DFT-HSE06 gives C7H6Cl2OS (space group P212121) a calculated band gap of 4.45 eV.

r2SCAN+rVV10 gives CsGdZnTe₂Se (space group #63) a calculated band gap of 1.70 eV.

DFT-HSE06 predicts that Ag₃SF (space group #14) has a calculated band gap of 0.93 eV.

DFT-HSE06 predicts that C₁₀H₆Cl₄O₂P₂ (space group #4) has a calculated band gap of 3.62 eV.

DFT-HSE06 predicts that C₄H₁₀DyN₃O₁₂ (space group #2) (remark: 4f levels left out) has a calculated band gap of 5.19 eV.

r2SCAN+rVV10 predicts that PaHTe2 (space group R3m) has a calculated band gap of 0.99 eV.

DFT-HSE06 predicts that CsPuSbO₆ (space group #74) has a calculated band gap of 2.38 eV.

r2SCAN+rVV10 gives Sr6Bi2AsN (space group P21/c) a calculated band gap of 0.91 eV.

DFT-HSE06 gives Rb₃Sm₂TmTe₆ (space group #12) (remark: 4f levels left out) a calculated band gap of 1.92 eV.

DFT-HSE06 gives Y₆Se₅S (space group #12) a calculated band gap of 0.00 eV.

DFT-HSE06 predicts that BiMnO(PO₄) (space group #2) has a calculated band gap of 4.09 eV.

DFT-HSE06 predicts that antimony(III) oxide fluoride (SbOF) (space group #11) has a calculated band gap of 4.28 eV.